First-principles data

Crystal	Symmetry	Functional	Result
BrCl4Tl	#15	r2SCAN+rVV10	number of electrons in occupied 6s states per Tl atom 1.1; occupied Tl 6s band center relative to the valence band maximum -6.18 eV; number of electrons in occupied 6p states per Tl atom 1.3; number of electrons in occupied 4p states per Br atom 4.9; occupied Br 4p band center relative to the valence band maximum -1.59 eV; number of electrons in occupied 3p states per Cl atom 5.3
Fe2Ni8Ge	C2/m	r2SCAN	number of electrons in occupied 3d states per Fe atom 6.6; occupied Fe 3d band centre relative to EF -3.48 eV; number of electrons in occupied 3d states per Ni atom 8.8; occupied Ni 3d band centre relative to EF -2.28 eV; number of electrons in occupied 4s states per Ge atom 1.5; occupied Ge 4s band centre relative to EF -10.01 eV
tetragonal tungsten bronze Ba3O15Ta5	-	r2SCAN	number of electrons in occupied 5p states per Ba atom 5.9; occupied Ba 5p band centre relative to EF -14.14 eV; number of electrons in occupied 5d states per Ta atom 2.4; occupied Ta 5d band centre relative to EF -6.97 eV; number of electrons in occupied 2p states per O atom 5.0; occupied O 2p band centre relative to EF -5.80 eV
CrMnMoTi	#216	r2SCAN	number of electrons in occupied 3d states per Ti atom 2.9; occupied Ti 3d band centre relative to EF -1.85 eV; number of electrons in occupied 4d states per Mo atom 5.3; occupied Mo 4d band centre relative to EF -2.70 eV; number of electrons in occupied 3d states per Cr atom 5.2; occupied Cr 3d band centre relative to EF -1.69 eV
LaYBiO2	I4mm	r2SCAN	number of electrons in occupied 6s states per Bi atom 1.8; occupied Bi 6s band centre relative to EF -10.46 eV; number of electrons in occupied 6p states per Bi atom 3.7; occupied Bi 6p band centre relative to EF -1.78 eV; number of electrons in occupied 2p states per O atom 4.8; occupied O 2p band centre relative to EF -4.53 eV
Ge5Pd3Y2	#72	r2SCAN	number of electrons in occupied 4p states per Ge atom 2.8; occupied Ge 4p band centre relative to EF -3.82 eV
BiKO2	#15	r2SCAN	number of electrons in occupied 3p states per K atom 6.0; occupied K 3p band center relative to the valence band maximum -12.45 eV; number of electrons in occupied 6s states per Bi atom 1.6; occupied Bi 6s band center relative to the valence band maximum -8.58 eV; number of electrons in occupied 6p states per Bi atom 1.6; occupied Bi 6p band center relative to the valence band maximum -3.09 eV
O3S	#40	r2SCAN+rVV10	number of electrons in occupied 3p states per S atom 1.4; occupied S 3p band center relative to the valence band maximum -5.89 eV; number of electrons in occupied 2p states per O atom 4.6; occupied O 2p band center relative to the valence band maximum -2.54 eV